HSE06 hybrid DFT predicts that a (100) slab of B2 C1 Rh2 Y1 (approx. thickness 8 Å, Cu instead of the outermost Rh) has a density of states within about 0.2 eV of the Fermi energy of 0.305 states/eV per atom, a near-EF spin polarization of 33.53 % and a maximum site-projected spin moment of 0.076 μ_B.
DFT (PBEsol) gives the (10-10) surface of Hf1 N3 Y2 (space group P-3m1) (thickness t = 8.6 Å) a density of states within about 0.2 eV of the Fermi energy of 0.330 states/eV per atom.
r2SCAN meta-GGA predicts that the (010) surface of Fe3 Mn2 Pd1 (space group C2/m) (thickness t = 7.0 Å) has a density of states within about 0.2 eV of the Fermi energy of 0.740 states/eV per atom, a near-EF spin polarization of -54.43 % and a maximum site-projected spin moment of 3.949 μ_B.
DFT (PBEsol) predicts that Pt5 Ta1 (space group C2/m) has a density of states within about 0.2 eV of the Fermi energy of 0.655 states/eV per atom.
HSE06 hybrid DFT gives the (110) surface of Ag3Cu7 (space group P4/mmm) (4.0 Å film) (remark: doubtful) a density of states within about 0.2 eV of the Fermi energy of 0.232 states/eV per atom.
DFT (PBEsol) gives the (110) surface of Ag1 F6 Te1 (space group Fm-3m) (thickness t = 9.1 Å) a density of states within about 0.2 eV of the Fermi energy of 0.152 states/eV per atom.
vdW-DF-C09 gives the (001) surface of BaCuSn2 (space group Cmcm) (4.6 Å film) a density of states within about 0.2 eV of the Fermi energy of 0.691 states/eV per atom.
r2SCAN meta-GGA predicts that the (11-20) surface of CrTiHfN3 (space group P3m1) (7.7 Å film) (remark: not the ground state) has a density of states within about 0.2 eV of the Fermi energy of 0.287 states/eV per atom, a near-EF spin polarization of -13.23 % and a maximum site-projected spin moment of 3.176 μ_B.
r2SCAN meta-GGA gives the (100) surface of Hf1 In3 Pd4 (space group I4/mmm) (thickness t = 6.9 Å) a density of states within about 0.2 eV of the Fermi energy of 0.420 states/eV per atom.
SCAN+rVV10 gives Mo3 Ta1 (space group P4/nmm) a density of states within about 0.2 eV of the Fermi energy of 0.399 states/eV per atom.
r²SCAN+D3(BJ) predicts that Hf1 S3 Se1 Ta1 (space group Pm) has a density of states within about 0.2 eV of the Fermi energy of 0.339 states/eV per atom.
MS-B86bl predicts that a (110) slab of Ir1 Yb1 (approx. thickness 12 Å, Ag instead of the outermost Ir) has a density of states within about 0.2 eV of the Fermi energy of 0.437 states/eV per atom.
DFT (PBEsol) gives the (11-20) surface of N1 Sc2 Sn1 (space group P63/mmc) (thickness t = 4.9 Å) a density of states within about 0.2 eV of the Fermi energy of 1.009 states/eV per atom.
mBEEF gives a (110) slab of Ir1 Sr2 (approx. thickness 8 Å, Rh instead of the outermost Ir) a density of states within about 0.2 eV of the Fermi energy of 0.789 states/eV per atom.
DFT (PBEsol) predicts that the (001) surface of Ga1 Sc2 Sn3 (space group I41/amd) (thickness t = 22.6 Å) has a density of states within about 0.2 eV of the Fermi energy of 0.544 states/eV per atom.
r2SCAN meta-GGA predicts that the (110) surface of V2MoRu3 (space group P4/mmm) (8.2 Å film) has a density of states within about 0.2 eV of the Fermi energy of 0.912 states/eV per atom.
DFT (PBEsol) predicts that the (10-11) surface of Fe3 Ge2 (space group R-3m) (thickness t = 8.3 Å) has a density of states within about 0.2 eV of the Fermi energy of 0.699 states/eV per atom, a near-EF spin polarization of -3.67 % and a maximum site-projected spin moment of 2.150 μ_B.
HSE06 hybrid DFT predicts that Cu1 Ga3 Gd1 (space group I4mm) has a density of states within about 0.2 eV of the Fermi energy of 0.198 states/eV per atom, a near-EF spin polarization of -13.52 % and a maximum site-projected spin moment of 7.135 μ_B.
vdW-DF2 predicts that the (110) surface of Ca1 La2 Pd1 Pt2 Sn3 (space group Amm2) (thickness t = 7.9 Å) (remark: doubtful) has a density of states within about 0.2 eV of the Fermi energy of 0.575 states/eV per atom.
DFT (PBEsol) gives the (11-20) surface of Al1 Hf6 N1 (space group R-3) (thickness t = 8.3 Å) a density of states within about 0.2 eV of the Fermi energy of 0.967 states/eV per atom.
DFT (PBEsol) gives In6 Pt1 Sr2 (space group P-3m1) (remark: doubtful) a density of states within about 0.2 eV of the Fermi energy of 0.581 states/eV per atom.
r2SCAN meta-GGA predicts that the (001) surface of Rh1 V4 (space group C2/m) (thickness t = 7.9 Å) has a density of states within about 0.2 eV of the Fermi energy of 1.046 states/eV per atom.
r²SCAN+rVV10 gives Ru1 Si2 Ta2 (space group C2/m) a density of states within about 0.2 eV of the Fermi energy of 0.395 states/eV per atom.
HSE06 hybrid DFT predicts that the (100) surface of V5W2Cr (space group I4/mmm) (4.2 Å film) (remark: doubtful) has a density of states within about 0.2 eV of the Fermi energy of 1.170 states/eV per atom.
r²SCAN+D3(BJ) gives the (110) surface of Cu1 Hf1 Ir1 Sc1 (space group F-43m) (thickness t = 6.8 Å) a density of states within about 0.2 eV of the Fermi energy of 0.593 states/eV per atom.
HSE06 hybrid DFT gives the (100) surface of Ag3 W5 (space group Immm) (thickness t = 8.3 Å) a density of states within about 0.2 eV of the Fermi energy of 0.603 states/eV per atom.
HSE06 hybrid DFT gives a (110) film of Ta2W (about 9 Å thick ({611} on the underlying cubic axes), with Mo for the outermost W) a density of states within about 0.2 eV of the Fermi energy of 0.704 states/eV per atom.
HSE06 hybrid DFT predicts that Nb5Pd4Au (space group P4/mmm) has a density of states within about 0.2 eV of the Fermi energy of 0.629 states/eV per atom.
HSE06 hybrid DFT gives Mg3 Rh4 Ti1 (space group R-3m) a density of states within about 0.2 eV of the Fermi energy of 0.327 states/eV per atom.
HSE06 hybrid DFT predicts that a (110) film of WIr (about 8 Å thick, with Al for the outermost Ir) has a density of states within about 0.2 eV of the Fermi energy of 0.498 states/eV per atom.
DFT-LDA predicts that HfZr2Rh3 (space group Immm) has a density of states within about 0.2 eV of the Fermi energy of 0.471 states/eV per atom.
DFT-LDA predicts that the (100) surface of V4 W5 (space group I4/mmm) (thickness t = 9.2 Å) has a density of states within about 0.2 eV of the Fermi energy of 1.265 states/eV per atom, a near-EF spin polarization of 22.40 % and a maximum site-projected spin moment of 1.078 μ_B.